DFT results

| Crystal | Space group | Functional | Result |
|---|---|---|---|
| NbIr$_{4}$Zn$_{3}$ | P4/mmm | DFT (r2SCAN) | mean net atomic charge of Nb from Bader analysis 1.64 e; mean net atomic charge of Ir from Bader analysis -0.84 e; mean net atomic charge of Zn from Bader analysis 0.58 e |
| Zr$_{3}$PdPt$_{2}$InAl$_{2}$ | Amm2 | DFT (r2SCAN) | mean net atomic charge of Zr from Bader analysis 1.70 e; mean net atomic charge of Pd from Bader analysis -2.52 e; mean net atomic charge of Pt from Bader analysis -2.68 e; mean net atomic charge of In from Bader analysis -0.07 e; mean net atomic charge of Al from Bader analysis 1.43 e |
| LaPd$_{3}$Rh$_{4}$O$_{12}$ | Im-3 | DFT (r2SCAN) | mean net atomic charge of La from Bader analysis 2.16 e; mean net atomic charge of Pd from Bader analysis 1.08 e; mean net atomic charge of Rh from Bader analysis 1.52 e; mean net atomic charge of O from Bader analysis -0.96 e |
| Hf3Rh5 | Pbam | DFT (r2SCAN) | mean net atomic charge of Hf from Bader analysis 1.71 e; mean net atomic charge of Rh from Bader analysis -1.03 e |
| Nd$_{10}$Au$_{3}$As$_{8}$O$_{10}$ | I4/m | DFT (r2SCAN) | mean net atomic charge of Nd from Bader analysis 2.06 e; mean net atomic charge of Au from Bader analysis -0.52 e; mean net atomic charge of As from Bader analysis -0.63 e; mean net atomic charge of O from Bader analysis -1.40 e |
| V$_{2}$CrRu | P4/mmm | DFT (r2SCAN) | mean net atomic charge of V from Bader analysis 0.79 e; mean net atomic charge of Cr from Bader analysis -0.33 e; mean net atomic charge of Ru from Bader analysis -1.24 e |
| antiperovskite Mn$_{3}$PdN | - | DFT (r2SCAN) | mean net atomic charge of Mn from Bader analysis 0.92 e; mean net atomic charge of Pd from Bader analysis -1.11 e; mean net atomic charge of N from Bader analysis -1.65 e |
| Sc2MgIr2 | Immm | DFT (r2SCAN) | mean net atomic charge of Sc from Bader analysis 1.59 e; mean net atomic charge of Mg from Bader analysis 1.52 e; mean net atomic charge of Ir from Bader analysis -2.35 e |
| La$_{2}$Ag$_{2}$Al$_{3}$ | Cmcm | DFT (r2SCAN) | mean net atomic charge of La from Bader analysis 1.36 e; mean net atomic charge of Ag from Bader analysis -1.00 e; mean net atomic charge of Al from Bader analysis -0.24 e |
| PbCrSeO6 | C2 | DFT (r2SCAN) | mean net atomic charge of Pb from Bader analysis 1.58 e; mean net atomic charge of Cr from Bader analysis 2.05 e; mean net atomic charge of Se from Bader analysis 2.85 e; mean net atomic charge of O from Bader analysis -1.08 e |
| Ge$_{2}$N$_{3}$H | Cmc2$_{1}$ | DFT (r2SCAN) | mean net atomic charge of Ge from Bader analysis 2.20 e; mean net atomic charge of N from Bader analysis -1.61 e; mean net atomic charge of H from Bader analysis 0.43 e |
| Sc$_{4}$CoPd$_{2}$Ag | R-3m | DFT (r2SCAN) | mean net atomic charge of Sc from Bader analysis 1.54 e; mean net atomic charge of Co from Bader analysis -1.35 e; mean net atomic charge of Pd from Bader analysis -1.81 e; mean net atomic charge of Ag from Bader analysis -1.22 e |